Calculated properties

Task: estimate the HISS result for an S vacancy with added NH near the interface of amorphous HfO2 on monolayer WS2 (1.5 Å into the monolayer WS2 from interface 1) (remark: one site in one model; one charge is only metastable; the passivant doesn't stay bonded at the defect; includes a wider rearrangement of the stack; the same calculation in HSE06 missed its lab check).
Answer: CTL (+2/+1) referenced to the VBM of single-layer WS2 -0.33 eV